First-principles data

With r²SCAN, we obtain for an O atom (neighbours Zn at 1.91 Å (which has 3 O), Zn at 1.97 Å (4 O), Zn at 2.01 Å (4 O), Zn at 2.03 Å (3 O); 2.7 Å from the defect) at an O vacancy (charge +1; the missing O was bonded to 4 Zn; nearest metals Zn at 1.9 Å, Zn at 2.1 Å, Zn at 2.3 Å, Zn at 3.1 Å and In at 3.5 Å) in a-InGaZnO (In:Ga:Zn = 1:1:4) (remark: a learned potential made the glass; this form is never the stable one in HSE06) a s-projected atomic spin population (PAW sphere) of 0.010 electrons and a l = 1 projected spin population in the atom's PAW augmentation sphere of 0.084 electrons.
Calculations on the etch step (*N)2(*NH)Si(OCH3) + H2O(g) → (*N)2Si(OCH3)(OH)···*NH2 (H2O adding across the Si-N back bond (to *NH)) on β-Si3N4(0001) with 6.0 NH2 and 6.0 NH per nm² (1.50 nm² cell) with HSE06-D3(BJ)//r2SCAN+rVV10 (remark: r2SCAN+rVV10 missed its lab check on barriers) yield an activation energy E$_a$ with respect to the adsorbed reactant state of 2.00 eV, a ΔE$_{TS}$ vs. isolated reactants of 1.52 eV and a backward barrier of 0.60 eV.
Calculations on the loss of one H atom from adsorbed SiH$_3$Cl to the W(110) surface, leaving SiH$_2$Cl* and H* with RPBE//rev-vdW-DF2 (remark: not checked against measurements) yield a reaction energy for separately adsorbed reactants and products of -0.40 eV.
With RPBE//r2SCAN+rVV10, we obtain for the etch step (*Si)SiH3 + H(g) → *Si• + SiH4(g) (H• breaking the last Si-Si back bond; once the site has reacted with 2 H2) on (2×1)-reconstructed Si(100) carrying one H on every dimer atom (cell area 1.18 nm²) (remark: not checked against measurements) an energy change of reaction, separated reactants to products after desorption of -1.94 eV, a reaction energy before product desorption, relative to the separated reactants of -1.75 eV and a reaction energy of the product desorption step of -0.20 eV.
Calculations on a free-standing 0.63 nm thick (110) film of RuAl [Pm-3m] (3 atomic layers, with 7.9 Cl atoms/nm² adsorbed in an ordered layer on the top face) with PBEsol on rescaled r2SCAN geometries (remark: not checked against measurements; the adsorbed atoms are so close that they probably repel and overlap) yield an energy of adsorption per chlorine atom from 1/2 Cl$_2$, negative when bound, neglecting zero-point vibrations of -2.00 eV.
Calculations on the cleavage of adsorbed C$_2$H$_4$ into 2 surface-bound CH$_2$ fragments on the silicon-terminated (011) surface of IrSi (unit cell with b < a < c) with harmonic transition-state theory on r2SCAN+rVV10//rev-vdW-DF2 (remark: the same calculation in rev-vdW-DF2 missed its lab check on barriers) yield a 200 °C forward rate constant, log10(k/s⁻¹) of -4.1, a 300 °C forward rate constant, log10(k/s⁻¹) of -1.1, a 400 °C forward rate constant, log10(k/s⁻¹) of 1.0, a log10 of the reverse rate constant in s⁻¹ at 300 °C, per site at unit coverages of -1.0 and a log10 γ at 300 °C, γ = reaction probability per gas-surface collision of -6.0.
With r2SCAN ΔSCF on r2SCAN+rVV10 geometries, we obtain for an F atom (bonded to C, and to Ti of the surface; one of 2 alike) of intact adsorbed hexafluorobutadiene on bare TiN(100) (coverage 0.86 per nm²) (remark: its lab check passed, but had no case like this; partly dissociated, with a bond stretched by over 18%; at best metastable, as a reacted form is lower) a F 1s core-level binding energy relative to E$_F$ (calibrated against one experimental peak) of 685.50 eV.
With LAK on r2SCAN geometries, we obtain for an In atom (bonded to 6 O; 3.40 Å from the defect) at an O vacancy (charge +2; the missing O was bonded to 3 In; nearest metals In at 2.1 Å, In at 2.6 Å, In at 3.4 Å, In at 3.5 Å and In at 3.5 Å) in a-InZnO (In:Zn = 2:1) (remark: such values missed their lab check, which had only other elements; a learned potential made the glass) a ¹¹⁵In quadrupole coupling C_Q (eQV_zz/h) of -264 MHz.